compound & system & functional & remark & log10 of the uptake rate ratio of Cu(111) to SiO$_{2}$ at 250 °C & log10 of the uptake rate ratio of Cu(111) to SiO$_{2}$ at 400 °C & log10 of the uptake rate ratio of Cu(111) to SiO$_{2}$ at 550 °C \\
\hline
bare Cu(111) versus amorphous SiO2 with 4.1 OH per nm² & initial uptake of MoCl5 after the inhibitor acetylacetone (enol) (100 Pa; a layer with a one-molecule gap in each cell wherever it stays), precursor at 10 Pa & transition-state theory on rev-vdW-DF2//r²SCAN+rVV10 (no better than guessing on published processes) & this method missed its lab check on sticking probabilities; first steps on ideal surfaces, not a film's selectivity; one patch of a glass that a learned potential made; the slab has a lower form; this approach missed its lab check on selectivity; uptake on Cu(111) may be too high; uptake on SiO2 may be too low & 2.0 & 2.5 & 1.9 \\